First-principles data

MoCs$_3$O$_3$F$_3$ (space group R3) by HISS → computed widest gap in the density of states around E$_F$ 6.575 eV, computed E$_{gap}$ (HOMO-LUMO) 6.575 eV
zirconium platinum sulfide (Zr$_2$PtS$_6$) (space group P-3m1) by PBE0 → computed widest gap in the density of states around E$_F$ 1.881 eV, computed E$_{gap}$ (HOMO-LUMO) 1.881 eV